Simulation summary

Formula & Theory & Energy change upon grafting [eV per site] \\
\hline
Si(111) with coverages θ_H = 2/3 and θ_Br = 1/3 at strain ε = −1% & DFT (PBEsol) & -0.257 \\